amorphous InGaZnO4 of low density (4.75 g/cm³), O atom (neighbours Ga at 1.77 Å (which has 4 O), Ga at 1.79 Å (4 O); 2.46 Å from the defect) at an O vacancy (charge 0; the missing O was bonded to 1 In, 2 Ga and 1 Zn; nearest metals Ga at 1.6 Å, In at 2.1 Å, Ga at 2.2 Å, Zn at 2.5 Å and Ga at 2.9 Å) | LAK on r²SCAN geometries (remark: such values missed their lab check; a learned potential made the glass) | quadrupole coupling C_Q of ¹⁷O: -5.33 MHz | field-gradient asymmetry η: 0.34